r²SCAN gives AlBiBa$_{2}$O$_{6}$ (space group Fm$\bar{3}$m, no. 225) an average partial charge on barium by Bader partitioning of 1.58 e, an average partial charge on bismuth by Bader partitioning of 2.59 e, an average partial charge on aluminum by Bader partitioning of 2.59 e and an average partial charge on oxygen by Bader partitioning of -1.39 e.
r²SCAN predicts that AlCu (space group P4/mmm, no. 123) has an average partial charge on copper by Bader partitioning of -1.46 e and an average partial charge on aluminum by Bader partitioning of 1.46 e.
r2SCAN+rVV10 predicts that CuK$_{3}$P$_{2}$S$_{7}$ (space group P2$_{1}$/c, no. 14) has an average partial charge on potassium by Bader partitioning of 0.84 e, an average partial charge on copper by Bader partitioning of 0.49 e, an average partial charge on phosphorus by Bader partitioning of 1.55 e and an average partial charge on sulfur by Bader partitioning of -0.87 e.
r²SCAN predicts that GdSi (space group Pnma, no. 62) has an average partial charge on gadolinium by Bader partitioning of 1.31 e and an average partial charge on silicon by Bader partitioning of -1.31 e.
r2SCAN+U predicts that TaFeRa$_{2}$O$_{6}$ (space group Fm$\bar{3}$m, no. 225) has an average partial charge on radium by Bader partitioning of 1.62 e, an average partial charge on iron by Bader partitioning of 1.93 e, an average partial charge on tantalum by Bader partitioning of 2.94 e and an average partial charge on oxygen by Bader partitioning of -1.35 e.
r2SCAN+U predicts that Sn$_{2}$FeF$_{6}$ (space group P2$_{1}$/c, no. 14) has an average partial charge on iron by Bader partitioning of 1.59 e, an average partial charge on tin by Bader partitioning of 1.59 e and an average partial charge on fluorine by Bader partitioning of -0.79 e.
r²SCAN predicts that V$_{2}$Sc (space group I4/mmm, no. 139) has an average partial charge on scandium by Bader partitioning of 1.26 e and an average partial charge on vanadium by Bader partitioning of -0.63 e.
r²SCAN gives Pt$_{2}$Rh$_{6}$Ta (space group C2/m, no. 12) an average partial charge on tantalum by Bader partitioning of 1.69 e, an average partial charge on rhodium by Bader partitioning of -0.10 e and an average partial charge on platinum by Bader partitioning of -0.56 e.